When Hf$_2$VCo$_3$ (space group R$\bar{3}$m) is calculated with r2SCAN meta-GGA, the atomic volume is 13.8 Å^3/atom. We ran r²SCAN+rVV10 on Pb$_2$Bi$_2$O$_4$Se (space group I4/mmm) and found that its atomic volume is 19.0 Å^3/atom.